Simulation summary

[r2SCAN+rVV10] hexagonal AuSrSb (P-6m2): quadrupole coupling size (Sb) = 308 MHz, highest NQR line (Sb) = 92.3 MHz
[r2SCAN] tetragonal CuCa2N2 (I4/mmm): quadrupole coupling size (Cu) = 66.8 MHz, highest NQR line (Cu) = 33.4 MHz, field gradient Vzz (N) = -0.81 ×10²¹ V/m², field gradient's asymmetry (N) = 0.00, quadrupole coupling size (N) = 0.400 MHz, highest NQR line (N) = 0.300 MHz
[r2SCAN] rhombohedral HfMgO3 (R3c): quadrupole coupling size (Hf) = 812 MHz, highest NQR line (Hf) = 174 MHz, field gradient Vzz (O) = -1.58 ×10²¹ V/m², field gradient's asymmetry (O) = 0.13, quadrupole coupling size (O) = 0.978 MHz, highest NQR line (O) = 0.292 MHz
[r2SCAN+rVV10] orthorhombic Cs5SbSe4Cl2 (Amm2): quadrupole coupling size (Cl) = 2.16 MHz, highest NQR line (Cl) = 1.13 MHz
[r2SCAN+rVV10] MgZnTe2 (Pmc21): quadrupole coupling size (Zn) = 1.21 MHz, highest NQR line (Zn) = 0.333 MHz
[r2SCAN] orthorhombic InCu2Sr2 (Immm): quadrupole coupling size (Cu) = 28.0 MHz, highest NQR line (Cu) = 14.2 MHz, field gradient Vzz (In) = 5.65 ×10²¹ V/m², field gradient's asymmetry (In) = 0.06, quadrupole coupling size (In) = 105 MHz, highest NQR line (In) = 17.6 MHz
[r2SCAN+U+rVV10] trigonal MnTlGeCl6 (P312): quadrupole coupling size (Cl) = 23.7 MHz, highest NQR line (Cl) = 13.0 MHz
[r2SCAN+rVV10] monoclinic TaRbCl6 (C2/c): quadrupole coupling size (Ta) = 53.7 MHz, highest NQR line (Ta) = 10.6 MHz
[r2SCAN+rVV10] CsBBr3 (Pnnm): quadrupole coupling size (B) = 2.30 MHz, highest NQR line (B) = 1.15 MHz
[r2SCAN] tetragonal V2CaAs2 (I4/mmm): quadrupole coupling size (V) = 2.83 MHz, highest NQR line (V) = 0.607 MHz, field gradient Vzz (As) = 3.40 ×10²¹ V/m², field gradient's asymmetry (As) = 0.00, quadrupole coupling size (As) = 25.6 MHz, highest NQR line (As) = 12.8 MHz
[r2SCAN] orthorhombic ZnZrHf2N (Cmcm): quadrupole coupling size (Zr) = 44.3 MHz, highest NQR line (Zr) = 13.3 MHz, field gradient Vzz (Zn) = 6.24 ×10²¹ V/m², field gradient's asymmetry (Zn) = 0.55, quadrupole coupling size (Zn) = 18.4 MHz, highest NQR line (Zn) = 5.25 MHz
[r2SCAN] hexagonal Zn2Zr (P6/mmm): quadrupole coupling size (Zn) = 16.0 MHz, highest NQR line (Zn) = 4.80 MHz
[r2SCAN+rVV10] monoclinic C12H24CaCl2N6O7 (C2): quadrupole coupling size (Cl) = 4.69 MHz, highest NQR line (Cl) = 2.64 MHz
[r2SCAN] LaAuGa2Al (Imm2): quadrupole coupling size (Al) = 9.30 MHz, highest NQR line (Al) = 2.59 MHz
[r2SCAN+U] ZnCoPuO6 (P-31c): quadrupole coupling size (Co) = 27.8 MHz, highest NQR line (Co) = 5.96 MHz, field gradient Vzz (O) = -7.88 ×10²¹ V/m², field gradient's asymmetry (O) = 0.32, quadrupole coupling size (O) = 4.88 MHz, highest NQR line (O) = 1.44 MHz
[r2SCAN+U] rhombohedral CoMgF6 (R-3): quadrupole coupling size (Co) = 143 MHz, highest NQR line (Co) = 30.6 MHz, field gradient Vzz (F) = 19.2 ×10²¹ V/m², field gradient's asymmetry (F) = 0.06